Calculated properties

1. ordered Hf0.5Zr0.5O2 [Pc], Sc_Hf-Ta_Hf associate, polar orthorhombic phase, Hf and Zr in alternate (001) planes, charge +1, spin 1/2, about C1 symmetry, nucleus: Ta with 7 O at 1.92 to 2.24 Å, part of the defect, 4.35 Å from the atom with the most spin: hybrid DFT (HSE06) (remark: transition-metal guests' couplings missed their lab check; the PAW potential made test molecules' isotropic parts too large; the isotropic part lacks core polarization; in a test radical the isotropic part was over 25% off the all-electron value) principal ¹⁸¹Ta HFCC (lowest in magnitude) 0.48 MHz, tantalum-181 hyperfine A-tensor principal value of intermediate magnitude 0.66 MHz, ¹⁸¹Ta A-tensor principal component with the largest absolute value 2.65 MHz
2. a free-standing (001) film of 2 cation layers cut from α-PbO2-type (Pbcn) TiO2, indexed on a 4.5 × 5.5 × 4.9 Å cell, bare: LDA on r²SCAN+rVV10 geometries (remark: not checked against measurements; the film left that phase as it relaxed, and what it became depends on the search; these methods wrongly put other TiO2 phases below rutile) formation energy from the bulk rutile polymorph (P42/mnm) 791.4 meV per cation
3. cyclo[C(O)CCHCHCHCH](ads) on Ir(100): r²SCAN+rVV10//rev-vdW-DF2 (remark: the same calculation in rev-vdW-DF2 missed its lab check) ΔEf (vs. H2O(g), CH4(g), H2(g)) 6.22 eV
4. one adsorbed Cr atom on the bare (100) surface of TiC: r²SCAN+rVV10 (remark: this method missed its lab check on barriers) hopping barrier along the easiest diffusion direction 0.188 eV
5. amorphous oxide of In and Ga in the atomic ratio 1:2, O atom (bonded to 2 In and 1 Ga; 3.07 Å from the defect) at interstitial H (charge +1; as a hydroxyl; nearest metals Ga at 2.2 Å, Ga at 2.4 Å, Ga at 2.7 Å, Ga at 2.7 Å and Ga at 2.8 Å): DFT (r2SCAN) (remark: not checked against measurements; a learned potential made the glass; includes a lasting rearrangement of the glass; without the cell's charged background, about 0.2 eV higher per unit of positive charge; with the core hole its sign may differ) O 1s BE shift (initial state only) vs. mean O BE of the defect-free film -0.18 eV, defect-induced initial-state shift in the O 1s binding energy of the same atom -0.01 eV
6. ScN [Fm-3m], in shear on (111) along [11-2], other stresses relaxed: DFT (PBEsol) (remark: past the first instability in r2SCAN) shear stress (true) at 31.5% applied shear strain 40.3 GPa, shear stress (true) at 35% applied shear strain 42.0 GPa, shear stress (true) at 38.5% applied shear strain 42.7 GPa, shear stress (true) at 42% applied shear strain 43.3 GPa, shear stress (true) at 45.5% applied shear strain 43.2 GPa, shear stress (true) at 49% applied shear strain 42.6 GPa
7. Si nitride Si-N scission by HF (SiF3-N(SiH3)2 cluster, aqueous phase), 4 further explicit waters, etchant at 1 mol/L, associative path: PBE0-D3(BJ)/SMD//B3LYP-D4 (remark: this method missed its lab check; rough, as its top isn't a saddle; ωB97M-V's Si-N barriers are far below those from measured etch rates) Gibbs free energy barrier at 25 °C (largest rise from the reactants or any preceding minimum) 37.1 kJ mol⁻¹, log10 of the pseudo-first-order Eyring rate constant per bond in s⁻¹ at 25 °C and 1 mol/L etchant 6.3
8. RhSi (rhodium monosilicide) [Pnma], P_i migration, at rest P takes a site of Si and pushes that atom out, in the fastest direction, along [010]: r²SCAN + harmonic transition-state theory (remark: not checked against measurements; the lowest interstitial has a host atom off its site, which may take a high barrier to reach; in the undisturbed crystal it would dissolve less, bind to vacancies more strongly and perhaps move faster; one saddle of the network is mostly a move of host atoms, with an assumed prefactor; one hop wasn't confirmed by a DFT saddle, so a barrier may be higher; most of the impurity would be trapped at vacancies, so a measured diffusivity would be lower; reaching this path from the most stable site may cost more) base-10 logarithm of the diffusivity D (m²/s) at 100 °C -21.1, base-10 logarithm of the diffusivity D (m²/s) at 400 °C -15.1, base-10 logarithm of the diffusivity D (m²/s) at 800 °C -12.3, Arrhenius activation energy Ea of diffusion at 400 °C 1.00 eV, log10 of the diffusion pre-exponential factor D0 (m²/s) at 400 °C -7.6